Calculated properties

ordered Cd0.5Zn0.5SiP2 [I-4, no. 82], In dopant on a Si site / the study of a defect (r2SCAN, along one configuration coordinate) / width of the defect's emission band at half its height, at 300 K: 0.16 eV
BaPt4Ge12 [Im-3] / r2SCAN+rVV10 / density: 9.07 g/cm³ / energy above competing phases: 7 meV/atom / cohesive energy: 4.82 eV/atom / states at Fermi level: 0.50 per eV per atom
chalcopyrite CdSiAs2 [I-42d], (101) surface / DFT-r2SCAN / surface energy: 0.8 J/m2
AgLa4 [I4/m, no. 87] / DFT-r2SCAN / net moment: 0.0 μB/atom
SnCdAg2SeS3 [Cm, no. 8], neutral Se vacancy defect, Se-rich growth conditions / r2SCAN+rVV10 / defect formation energy: 1.6 eV
hexagonal Mn5Si3 [P6_3/mcm, no. 193], (0001)-oriented surface / RPBE / adsorption energy of H by RPBE: -0.65 eV
ZnLa2Sb4 [P-4m2, no. 115] / DFT-r2SCAN / surface energy of the lowest termination of the easiest face: 0.56 J/m²
Lu2Ni3Si [P63/mmc] / DFT-r2SCAN / root-mean-square Fermi velocity: 3.54 10⁵ m/s / plasma frequency along a: 2.29 eV / plasma frequency along b: 2.29 eV / plasma frequency along c: 4.16 eV
NiYBa [Cmcm, no. 63] / DFT-r2SCAN / density: 4.89 g/cm³ / cohesive energy: 3.72 eV/atom
Al2PtMg [Cmcm, no. 63], (130)-oriented surface / DFT-r2SCAN / work function: 4.2 eV
Ac3P2S [Immm, no. 71], (105)-oriented surface / DFT-PBEsol / surface energy: 0.8 J/m2
GaAl2P3 [Pmn21] / DFT-r2SCAN / energy of formation: -0.7 eV/atom
Zn15PbO16 [Cm, no. 8] / B3LYP / calculated band gap with spin-orbit coupling: 2.64 eV / density: 5.89 g/cm³ / energy above competing phases: 39 meV/atom
CuEr3SiS7 [P6_3, no. 173], (10-10)-oriented surface, atoms: as cut / r2SCAN+rVV10 (remark: 4f levels left out) / semilocal ionisation energy: 5.59 eV / semilocal electron affinity: 3.46 eV
CuHfGeAs [P4/nmm, no. 129] / DFT-r2SCAN / energy of formation: -0.6 eV/atom
Cd2Rh3Ni [R-3m, no. 166], (0001)-oriented surface, spin-restricted / DFT-r2SCAN / work function: 3.9 eV
TmNaTe2 [R-3m, no. 166] / the study of doping limits (r2SCAN+rVV10, against HSE06's band edges) / n-type doping limit below the conduction-band bottom: -0.60 eV / p-type doping limit above the valence-band top: -0.19 eV
ordered CdTe0.5Se0.25S0.25 [I-4, no. 82] / the study of doping limits (r2SCAN+rVV10, against HSE06's band edges) / p-type doping limit above the valence-band top: -0.16 eV / n-type doping limit below the conduction-band bottom: -0.59 eV
TiNiAs2 [P-3m1] / DFT-r2SCAN / energy of formation: -0.7 eV/atom
pyrite-type CdSe2 / an optimally tuned hybrid with spin-orbit coupling / calculated band gap: 1.7 eV
Y5Ge3C [P6_3/mcm, no. 193] / DFT-r2SCAN / energy of formation: -0.9 eV/atom
NiMnAs [Pnma, no. 62], (112)-oriented surface / DFT-r2SCAN / work function: 4.4 eV
WAlCl8 [Cmcm, no. 63], (001)-oriented surface / DFT-r2SCAN / surface energy: 0.0 J/m2
FeTbSi [P4/nmm, no. 129], (001)-oriented surface / DFT-r2SCAN / adsorption energy of H by r2SCAN: -0.15 eV